{"formula": "PtCoAl", "sg": "C2/m", "xc": "r²SCAN", "net magnetic moment μ [μB/atom]": 0.4}
{"formula": "tetragonal ZnCoSe₂", "sg": "P4̄m2, no. 115", "xc": "r²SCAN+rVV10", "remark": "not the ground state", "net magnetic moment μ [μB/atom]": 0.7}
{"formula": "tetragonal YFeB", "sg": "P4/nmm, no. 129", "xc": "PBEsol", "net magnetic moment μ [μB/atom]": 0.3}
{"formula": "hexagonal Nb₃Co₂Al₃", "sg": "P6̄2m, no. 189", "xc": "HSE06", "net magnetic moment μ [μB/atom]": 0.3}
{"formula": "monoclinic Sc₂CrMnCSi₂", "sg": "Cm, no. 8", "case": "Cm configuration, 100% heteroatomic pairs", "xc": "AM05", "net magnetic moment μ [μB/atom]": 0.1}
{"formula": "rhombohedral La₂NiAlO₆", "sg": "R3̄, no. 148", "xc": "LDA", "net magnetic moment μ [μB/atom]": 0.1}
{"formula": "ReAu3Cu", "sg": "C2/c", "xc": "HSE06", "net magnetic moment μ [μB/atom]": 0.5}
{"formula": "L12 VPd₃", "case": "under biaxial strain of +1% in the (001) plane", "xc": "r²SCAN-L", "net magnetic moment μ [μB/atom]": 0.3}
{"formula": "monoclinic MnFe₃Co₂", "sg": "Pm, no. 6", "xc": "optB88-vdW", "net magnetic moment μ [μB/atom]": 2.1}
{"formula": "CsFeF6", "sg": "R-3m", "xc": "HSE06", "net magnetic moment μ [μB/atom]": 0.4}
{"formula": "monoclinic Na₄NiO₄", "sg": "C2/m, no. 12", "xc": "HSE06", "net magnetic moment μ [μB/atom]": 0.2}
{"formula": "tetragonal Ce₂MnIr₄As₃", "sg": "P4̄m2, no. 115", "xc": "PBEsol", "remark": "not the ground state", "net magnetic moment μ [μB/atom]": 0.2}
{"formula": "tetragonal MnCu₁₄Sn", "sg": "P4/mmm, no. 123", "case": "using the MnNi₁₄Sn cell parameters", "xc": "r²SCAN", "net magnetic moment μ [μB/atom]": 0.3}
{"formula": "Ta4RuCo7", "sg": "P2/m", "case": "+1.2% biaxial strain in the (001) plane", "xc": "GAM", "net magnetic moment μ [μB/atom]": 0.7}
{"formula": "rhombohedral GeCrF₆", "sg": "R3̄m, no. 166", "case": "using the GeWF₆ cell parameters", "xc": "HSE06", "net magnetic moment μ [μB/atom]": 0.5}
{"formula": "MnAg5", "sg": "Cmmm", "xc": "HSE06", "net magnetic moment μ [μB/atom]": 0.8}
{"formula": "tetragonal NpTe₂", "sg": "P4/nmm, no. 129", "xc": "PBEsol", "net magnetic moment μ [μB/atom]": 1.3}
{"formula": "orthorhombic Fe₅In", "sg": "Cmmm, no. 65", "xc": "r²SCAN", "net magnetic moment μ [μB/atom]": 2.2}
{"formula": "orthorhombic Ag₂CoGeSe₄", "sg": "Pmn2₁, no. 31", "case": "UUDD spin arrangement", "xc": "HSE06", "net magnetic moment μ [μB/atom]": 0.0}
{"formula": "triclinic C₁₄H₁₂CoN₂O₁₀", "sg": "P1̄, no. 2", "xc": "r²SCAN+rVV10", "net magnetic moment μ [μB/atom]": 0.1}
{"formula": "cubic Co₂GaGe", "sg": "Fm3̄m, no. 225", "xc": "rSCAN", "net magnetic moment μ [μB/atom]": 0.3}
{"formula": "tetrataenite (NiFe)", "case": "shear strain of +4.5% between the [001] and [110] directions", "observed": "unstrained Fe0.5Ni0.5 (alloy, Fm-3m): saturation moment per atom = 1.56 μB (single crystal, 300 K, disordered, volume magnetization)", "xc": "r²SCAN", "net magnetic moment μ [μB/atom]": 1.8}
{"formula": "monoclinic Co₂Ag₂CuNi", "sg": "C2/m, no. 12", "xc": "LDA", "net magnetic moment μ [μB/atom]": 0.6}
{"formula": "tetragonal Ca₃Fe₂O₄Cl₂", "sg": "I4/mmm, no. 139", "case": "using the Sr₃Fe₂O₄Cl₂ cell parameters", "xc": "BEEF-vdW", "net magnetic moment μ [μB/atom]": 0.6}
{"formula": "rhombohedral Ba₃NiO₄", "sg": "R3̄c, no. 167", "case": "under biaxial strain of +1% in the (0001) plane", "xc": "HLE16", "net magnetic moment μ [μB/atom]": 0.2}
{"formula": "tetragonal Cs₂CuF₄", "sg": "I4/mmm, no. 139", "xc": "HSE06", "net magnetic moment μ [μB/atom]": 0.1}
{"formula": "tetragonal TiCoNi₂Ge₂", "sg": "P4mm, no. 99", "xc": "PBEsol", "remark": "doubtful: two programs disagree under PBEsol", "net magnetic moment μ [μB/atom]": 0.3}
{"formula": "tetragonal U₂RuC₂", "sg": "I4/mmm, no. 139", "xc": "PBEsol", "net magnetic moment μ [μB/atom]": 0.0}
{"formula": "tetragonal La₂CrRu₃P₄", "sg": "P4̄m2, no. 115", "xc": "PBEsol", "net magnetic moment μ [μB/atom]": 0.2}
{"formula": "triclinic Pt₃Ni₂", "sg": "P1̄, no. 2", "case": "moments aligned ferromagnetically", "xc": "LDA", "net magnetic moment μ [μB/atom]": 0.4}
{"formula": "rhombohedral CsOsF₆", "sg": "R3̄m, no. 166", "case": "uniaxial strain ∥ [11̄00]: +1%, transverse dimensions constant", "xc": "HSE06", "net magnetic moment μ [μB/atom]": 0.4}
{"formula": "trigonal VTi₂Pt₂S₁₀", "sg": "P3̄m1, no. 164", "case": "using the VSn₂Pt₂S₁₀ cell parameters", "xc": "r²SCAN+D3(BJ)", "net magnetic moment μ [μB/atom]": 0.1}